DFT results

Within DFT (PBEsol), orthorhombic NbW2Si6 (space group Fmmm, #69) (-1% uniaxial deformation along [001]) is found to have an average volume per atom of 13.6 Å^3/atom.

Within PET-OMat-S (machine-learned potential), monoclinic Co3Ni2Si10 (space group C2/m, #12) is found to have a ΔHf of -0.43 eV/atom.

MgZnO2 (space group R-3m) was studied in r2SCAN meta-GGA (remark: doubtful: it includes the strain energy of another functional's geometry), where its total energy with respect to the Cm structure equals -4.10 meV/atom.

hexagonal ordered In0.5Ga0.5S (space group P-6m2, #187) was studied in HSE06@PBE, where its calculated VBM–CBM gap equals 1.78 eV.

tetragonal Cu2CdGeTe4 (space group I-4, #82) (biaxial ε∥ = -0.75%, (110) plane) was studied in DFT (PBE), where its calculated VBM–CBM gap equals 0.00 eV.

monoclinic TiSi2O6 (space group C2, #5) (biaxial ε∥ = -0.5%, (100) plane) was studied in DFT (PBEsol), where its cell parameter a equals 9.414 Å, its unit-cell edge length b equals 4.940 Å, its length of lattice vector c equals 5.660 Å, its crystal density equals 2.525 g/cm³, its average nearest-neighbor distance ⟨dNN⟩ equals 1.647 Å and its d_min(Ti–first shell) equals 1.802 Å.

A two-dimensional structure of Bi2Te3 (biaxially strained in plane by -1%) was studied in SevenNet-l3i5 (machine-learned potential) (remark: without LO-TO splitting), where its top zone-centre optical mode equals 141 cm^-1.

Within DFT (PBE), orthorhombic TiSi (space group Cmmm, #65) (biaxial ε∥ = +4.5%, (001) plane) is found to have a D(E) averaged from about 0.2 eV below to about 0.2 eV above EF of 0.675 states/eV per atom, an elastic strain energy of 31.66 meV/atom and an avg. in-plane stress (+ = tension) of 6.973 GPa.

Within rev-vdW-DF2, trigonal PbZnSSe (space group P3m1, #156) (-3% uniaxial deformation along [0001]) is found to have an average volume per atom of 23.8 Å^3/atom.

PdNiGe2 (space group Pmn21) was studied in PET-OMat-S (machine-learned potential), where its average volume per atom equals 15.2 Å^3/atom.

Within LAK, tetragonal YSc2InN4 (space group I4/mmm, #139) (remark: doubtful) is found to have a directionally averaged hole effective mass (harmonic mean) of 0.551 m_e.

Within DFT (PBEsol), rhombohedral TlAlSSe (space group R3m, #160) (biaxial ε∥ = +1.5%, (0001) plane) is found to have a softest optical mode frequency at q = 0 (negative if unstable) of 45.42 cm^-1.